{"formula": "Ca adatom defect in free-standing monolayer WSe₂ (2H phase)", "xc": "rev-vdW-DF2", "remark": "such values missed their lab check", "trap level E_t − E_v (+2/+1) [eV]": -0.12, "trap depth E_c − E_t (+2/+1) [eV]": 1.72, "absolute (+2/+1) transition level (vacuum level = 0) [eV]": -5.43, "trap level E_t − E_v (+1/0) [eV]": 0.98, "trap depth E_c − E_t (+1/0) [eV]": 0.62, "absolute (+1/0) transition level (vacuum level = 0) [eV]": -4.33}
{"formula": "an extra Br atom in amorphous Ta36Si14N50", "case": "in one cell, at the most stable site, with nearby atoms Ta 2.60, Ta 2.65, Ta 2.75, N 2.82, Ta 2.91, N 2.92, N 2.93, N 2.99 Å away, without zero-point energy", "xc": "RPBE on rescaled r2SCAN geometries", "remark": "not checked against measurements; a most stable site has a host atom moved to another place, and a lower one may have been missed; a learned potential made the glass", "solution energy E_sol at the lowest-energy site (per atom, referenced to Br₂ gas) [eV]": -0.23}
{"formula": "Al diffusion along the Σ3 (112)[1-10] symmetric tilt grain boundary in fcc Rh", "xc": "DFT (r2SCAN)", "remark": "this method missed its lab check", "energy change on segregation from the lowest-energy site in bulk Rh (negative if energetically favourable) [eV]": -0.09}
{"formula": "reaction Me-amd* + O* → CH₃NC(CH₃)NCH₂* + OH* on the (0001) facet of cobalt", "case": "Me-amd: N,N'-dimethylacetamidinate", "xc": "r2SCAN+rVV10//rev-vdW-DF2", "remark": "not checked against measurements", "reaction energy with each species adsorbed separately [eV]": 0.25}
{"formula": "vapor-phase conversion of VCl₄ and AlI₃ into VCl₃I and AlClI₂ by exchange of ligands", "xc": "r2SCAN-D4//ωB97X-D3(BJ)", "remark": "not checked against measurements", "Δ_rH(298 K) [kJ mol⁻¹]": -10.0}
{"formula": "periclase (MgO)", "case": "N_O-Al_Mg complex, charge +1, spin 1/2, about C2v symmetry, nucleus: O with 6 Mg at 2.10 to 2.14 Å, 2.93 Å from the atom with the most spin, mean of 2 alike", "xc": "DD-PBE0 on HSE06 geometries", "Fermi contact hyperfine coupling a_iso of ¹⁷O [MHz]": -11.8, "¹⁷O dipolar hyperfine coupling T (A∥ = a_iso + 2T) [MHz]": -7.02, "¹⁷O quadrupole coupling constant [MHz]": -0.73, "atomic spin population (Voronoi partitioning) [electrons]": 0.039}
{"formula": "BN", "sg": "F4̄3m", "case": "Bᵢ, total magnetic moment 1 μB for q = +2 and 0 μB for q = +1", "xc": "DD-r2SCAN + one-dimensional multiphonon theory with HSE06 coupling", "remark": "one charge is never the lowest (negative U); one vibration describes it poorly; such values missed their lab check badly, and real capture can be far faster", "σ_p (direct multiphonon, 300 K, q = +1) [cm²]": 4.5e-18}
{"formula": "tantalum nitride (Ta₄N₅)", "sg": "I4/m", "case": "oxygen trapped by the nitrogen vacancy, most favorable of the nonequivalent N sites, O surrounded by 5 Ta and 1 N, counting the cost of creating the vacancy, chemical potentials of O from gaseous O₂ and of N from its elemental phase", "xc": "PBEsol on rescaled r2SCAN geometries", "remark": "not checked against measurements", "solution energy E_sol excluding zero-point energy [eV]": -1.18, "solution energy E_sol with r²SCAN ZPE [eV]": -1.16}
{"formula": "aqueous cleavage of the Si-O bond of Si(OSiH3)2(O⁻)-OSiH3 (a cluster model of SiO2 in an alkali) by H3PO4", "case": "3 additional explicit H₂O, etchant at 1 mol L⁻¹, associative reaction path", "xc": "PBE0-D3(BJ)/SMD//B3LYP-D4", "remark": "this method missed its lab check", "effective activation Gibbs energy at 25 °C (maximum rise above the lowest preceding minimum, reactants included) [kJ mol⁻¹]": 59.0, "log10 k (Eyring, per bond, k in s⁻¹, 25 °C, 1 M etchant)": 2.5}
{"formula": "the first transition state in the aqueous oxidation of the Si-Si bond of SiF-Si at a corner of a ten-atom cage cut from silicon and capped with H, as on a (111) face (a cluster model of silicon) by H2O2 with F⁻", "case": "3 further explicit waters, etchant at 1 mol/L, its parts already together, multistep oxidation; at this point: Si-O forms and 2 H transfers", "xc": "B3LYP-D4/C-PCM", "r(Si–Si_leaving) [Å]": 2.359, "modulus of the imaginary frequency ω_i [cm-1]": 586, "Si···O distance for the bond being formed [Å]": 2.152, "angle of the bond being formed to the leaving-group bond [degrees]": 82}
{"formula": "decomposition of surface-bound CH₃OH to surface-bound CH₃O and H on Ir(111) with 2.9 coadsorbed CH₂CHCH₂ per nm²", "case": "A = 1.03 nm²", "xc": "rev-vdW-DF2", "remark": "this method missed its lab check on clean surfaces' barriers", "activation energy from the adsorbed reactant [eV]": 0.54, "E_TS − E(separately adsorbed products) [eV]": 0.64}
{"formula": "gaseous InHF2", "case": "name: difluorohydridoindium", "xc": "binary-encounter-Bethe (BEB) theory on G0W0 levels//ωB97X-D3(BJ)", "remark": "not checked against measurements", "electron impact energy at maximum σ_ion [eV]": 110}
{"formula": "GaN(0001), with three F for every four top Ga atoms", "case": "etch step *GaF + *N + HF(g) + H2O(g) → *GaF-F + *N-H + H2O(g), where F is shared with Ga (HF splitting its H-F bond over GaF and N, with H2O as the proton's relay), at a site where one N atom starts bonded to Ga at 1.95, Ga at 1.97, Ga at 1.98, Ga at 1.99 Å, 1.05 nm² cell", "xc": "r2SCAN+rVV10", "remark": "other bonds change too; the polar slab has an unscreened field; the saddle covers only a later part of the step", "ΔZPE of activation from the adsorbed state [eV]": -0.10, "change in zero-point energy from the separated reactants to the transition state [eV]": 0.12}
{"formula": "amorphous In-Zn oxide (In:Zn = 1:3)", "case": "Zn atom (bonded to 3 O; to 4 O without the defect; 3.04 Å from the defect) at interstitial H (charge -1; as a hydroxyl; nearest metals Zn at 2.4 Å, Zn at 2.9 Å, In at 2.9 Å, Zn at 2.9 Å and In at 3.0 Å)", "xc": "DFT (r2SCAN)", "remark": "not checked against measurements; a learned potential made the glass; it may ionize in a larger cell; metals trap two of the electrons, and in HSE06 such forms are almost never as stable as charge +1; includes a lasting rearrangement of the glass; without the cell's charged background, about 0.2 eV higher per unit of positive charge; with the core hole its sign may differ", "initial-state Zn 1s core-level binding energy shift relative to the Zn average in the defect-free film [eV]": 0.47, "ΔE_B(Zn 1s, initial state) with respect to the same site in the defect-free cell [eV]": 0.82}
{"formula": "gas-phase dissociative electron attachment e⁻ + TiCl4(thf) → TiCl3(thf)⁻ + Cl", "case": "thf: tetrahydrofuran", "xc": "PBE0-D3(BJ)//ωB97X-D3(BJ)", "remark": "not checked against measurements", "thermochemical threshold E_th(0 K) [eV]": 1.77}
{"formula": "H⁻ + CHF₂CF₂CF₂⁺ ion-pair channel of gas-phase CHF₂CF₂CHF₂ under electron impact", "case": "parent molecule: 1,1,2,2,3,3-hexafluoropropane", "xc": "CCSD(T)//ωB97X-D3(BJ)", "remark": "not checked against measurements", "thermochemical threshold E_th(0 K) [eV]": 12.56}
{"formula": "P42/nmc tetragonal ZrO₂, K on 6.25% of cation sites, compensating O vacancies on 4.69% of O sites", "case": "cell and ions relaxed to zero stress, single Zr₃₀K₂O₆₁ SQS cell", "xc": "DFT (PBEsol)", "remark": "not checked against measurements; the tetragonal cell is distorted, and is tetragonal only on average; nearer to cubic than to tetragonal", "calculated band-gap energy (counting any defect levels) [eV]": 3.63}
{"formula": "pristine ruthenium (0001) substrate", "case": "O atom (bonded to C and Ru, and to Ru of the surface; O-C 1.39 Å, O-Ru 2.08 Å, O-surface Ru 2.04 Å) of intact adsorbed Ru(acac)3, at a coverage of 0.63/nm²", "xc": "r2SCAN+rVV10", "remark": "partly dissociated, with a bond stretched by over 18%", "vertical position with respect to the top non-H surface atom prior to adsorption [Å]": 2.0}
{"formula": "otherwise hydrogen-covered 4H-SiC(0001̄)", "case": "reaction PH3(g) → PH2* + H* (dissociative adsorption) at two neighbouring top atoms (bare C and bare C), surface supercell of 0.98 nm²", "xc": "HSE06-D3(BJ)//r2SCAN+rVV10", "remark": "not checked against measurements", "E_ads before reaction (negative = bound) [eV]": -1.92, "overall reaction energy, from the separated reactants to the product [eV]": -4.27}
{"formula": "α-Al₂O₃(0001) covered by 15.3 bridging OH groups per nm²", "case": "one impact of a neutral 50 eV Ar atom, normal-incidence trajectory, lateral offset 1.44 Å from H (0.8 Å above top) and 0.95 Å from O (at top), T = 0 K", "xc": "r2SCAN molecular dynamics", "remark": "not checked against measurements; the total energy wasn't well conserved; one trajectory, not a mean", "kinetic energy of the scattered Ar [eV]": 3.03, "E_out/E_in for reflected Ar [%]": 6.1}
{"formula": "polar orthorhombic HfO₂", "sg": "Pca2₁", "case": "W_Hf, charge -2, spin 1, about C1 symmetry, nucleus: Hf with 7 O at 2.08 to 2.27 Å, 3.78 Å from the atom with the most spin", "xc": "hybrid DFT (HSE06)", "remark": "hardly checked against measurements for such a metal; this charge is never the stable one; the electron may be partly the host's own; the isotropic part lacks core polarization", "isotropic hyperfine coupling constant of ¹⁷⁷Hf [MHz]": 5.62, "¹⁷⁷Hf anisotropic hyperfine parameter b (A∥ = a + 2b) [MHz]": 0.38}
{"formula": "O₄SiZr", "sg": "I4₁/amd", "case": "Ca_Si, chemical potentials referenced to the elemental phases", "xc": "rev-vdW-DF2 with HSE06 band edges", "remark": "not converged with the cell's size; not checked against measurements", "formation energy with the Fermi level at midgap [eV]": 4.94, "defect charge state q (E_F at midgap) [e]": -2}
{"formula": "Pt adatom on clean wz-ZnO(101̄0), single-adatom limit", "xc": "HSE06+D3(BJ)//r2SCAN+rVV10", "remark": "the same calculation in r2SCAN+rVV10 missed its lab check on metal adatoms; the adatom is metastable, as it's lower once it enters or rearranges the surface", "adsorption energy relative to the free atom (negative = bound) [eV]": -2.777}
{"formula": "Cu", "sg": "Fm-3m", "case": "solute Au on the (100) surface, unreconstructed, with the step along [011], on the vicinal (9 -1 1) surface with terraces 11.4 Å wide, one Au per 7.6 Å of step, with Au in place of a step-edge Cu atom", "xc": "DFT (PBEsol)", "vertical position with respect to the bulk-terminated step edge (positive upward) [Å]": 0.12, "in-plane offset Δx from the unrelaxed step edge in the step-down direction [Å]": -0.03, "shortest Au-Cu interatomic distance [Å]": 2.57}